{"formula": "NbTe2", "sg": "P-6m2", "xc": "r2SCAN+D3(BJ)", "unit-cell edge length a [angstrom]": 3.687, "unit cell dimension c [angstrom]": 27.14, "crystal density [g cm⁻³]": 7.236, "average nearest-neighbor distance [angstrom]": 2.794, "mean layer spacing [angstrom]": 6.784, "measured": "NbTe2 (C2/m): density 7.6 g/cm³"}
{"formula": "GeSc2Te4", "sg": "R3m", "case": "P substituting for Te (site 1 of 4), 25% P", "xc": "r2SCAN+rVV10", "unit-cell edge length a [angstrom]": 3.949, "unit cell dimension c [angstrom]": 41.43, "average distance from the dopant site to its 3 nearest neighbors [angstrom]": 2.468, "volumetric strain based on volume per atom [%]": -9.390}
{"formula": "V3SnO8", "sg": "P1", "case": "antimony-on-vanadium substitution (site 3 of 3), substituted fraction x = 1/9", "xc": "DFT-HSE06", "unit-cell edge length a [angstrom]": 3.845, "cell parameter along the b axis [angstrom]": 6.417, "unit cell dimension c [angstrom]": 6.551, "average distance from the dopant site to its 5 nearest neighbors [angstrom]": 1.960, "volumetric strain based on volume per atom [%]": 1.616}
{"formula": "WTi5C4Si2", "sg": "P3m1", "case": "Ge substituting for Si (next to 6 Ti), 1 in 8", "xc": "DFT-r2SCAN", "unit-cell edge length a [angstrom]": 3.075, "unit cell dimension c [angstrom]": 17.53, "average distance from the dopant site to its 6 nearest neighbors [angstrom]": 2.711, "volumetric strain based on volume per atom [%]": 0.298}
{"formula": "WC-type TaN", "case": "fluorine-on-nitrogen substitution, substituted fraction x = 1/18", "xc": "DFT-r2SCAN", "unit-cell edge length a [angstrom]": 2.938, "unit cell dimension c [angstrom]": 2.915, "average distance from the dopant site to its 6 nearest neighbors [angstrom]": 2.324, "volumetric strain based on volume per atom [%]": 1.176}
{"formula": "Y2Pt4Al3Sn", "sg": "C222", "xc": "DFT-PBEsol", "unit-cell edge length a [angstrom]": 5.869, "cell parameter along the b axis [angstrom]": 5.900, "unit cell dimension c [angstrom]": 10.77}
{"formula": "Mg7Pt2Au2", "sg": "Imm2", "case": "lithium-on-magnesium substitution (next to 1 Au, 8 Mg and 3 Pt), with 7.14% lithium", "xc": "DFT-r2SCAN", "unit-cell edge length a [angstrom]": 4.297, "cell parameter along the b axis [angstrom]": 12.42, "unit cell dimension c [angstrom]": 7.371, "average distance from the dopant site to its 12 nearest neighbors [angstrom]": 2.890, "volumetric strain based on volume per atom [%]": -1.564}
{"formula": "VW4CrN6", "sg": "P3m1", "case": "nickel-on-chromium substitution, substituted fraction x = 1/4", "xc": "DFT-PBEsol", "remark": "doubtful", "unit-cell edge length a [angstrom]": 2.815, "unit cell dimension c [angstrom]": 16.68, "volumetric strain based on volume per atom [%]": 0.899}
{"formula": "SrCuGa2Al", "sg": "I-4m2", "case": "Ni substituting for Cu, 1 in 5", "xc": "DFT-r2SCAN", "unit-cell edge length a [angstrom]": 4.230, "unit cell dimension c [angstrom]": 10.96, "average distance from the dopant site to its 4 nearest neighbors [angstrom]": 2.484, "volumetric strain based on volume per atom [%]": -0.508}
{"formula": "SrRh6Ge3Si", "sg": "P-6m2", "case": "indium-on-silicon substitution, substituted fraction x = 1/6", "xc": "DFT-r2SCAN", "unit-cell edge length a [angstrom]": 7.182, "unit cell dimension c [angstrom]": 3.845, "average distance from the dopant site to its 9 nearest neighbors [angstrom]": 2.632, "volumetric strain based on volume per atom [%]": 1.185}
{"formula": "Ba2Pd6AuB", "sg": "R-3m", "case": "platinum-on-palladium substitution, substituted fraction x = 1/24", "xc": "DFT-r2SCAN", "unit-cell edge length a [angstrom]": 5.889, "unit cell dimension c [angstrom]": 19.96, "average distance from the dopant site to its nearest neighbor [angstrom]": 2.062, "volumetric strain based on volume per atom [%]": 0.014}
{"formula": "Ag2HgGeS3Te", "sg": "Cm", "xc": "DFT-r2SCAN", "unit-cell edge length a [angstrom]": 8.347, "cell parameter along the b axis [angstrom]": 8.044, "unit cell dimension c [angstrom]": 7.191}
{"formula": "Cs2MgCdSb2", "sg": "P-4m2", "xc": "DFT-r2SCAN", "unit-cell edge length a [angstrom]": 4.936, "unit cell dimension c [angstrom]": 9.069, "crystal density [g cm⁻³]": 4.855, "average nearest-neighbor distance [angstrom]": 3.249, "average distance d_avg from Sb to the 4 nearest atoms [angstrom]": 2.965}
{"formula": "Ca2InBi5", "sg": "I4/mmm", "xc": "DFT-r2SCAN", "unit-cell edge length a [angstrom]": 7.155, "unit cell dimension c [angstrom]": 9.403}
{"formula": "Hf2S3Se", "sg": "Pm", "xc": "HSE06+D3", "unit-cell edge length a [angstrom]": 6.131, "cell parameter along the b axis [angstrom]": 3.646, "unit cell dimension c [angstrom]": 6.312, "crystal density [g cm⁻³]": 6.263, "average nearest-neighbor distance [angstrom]": 2.551, "conventional unit cell angle β [°]": 90.12}
{"formula": "SrCaBi6", "sg": "P4/mmm", "case": "cadmium-on-bismuth substitution (next to 8 Bi and 4 Sr), substituted fraction x = 1/24", "xc": "DFT-r2SCAN", "unit-cell edge length a [angstrom]": 4.974, "unit cell dimension c [angstrom]": 10.13, "average distance from the dopant site to its 12 nearest neighbors [angstrom]": 3.527, "volumetric strain based on volume per atom [%]": -0.573}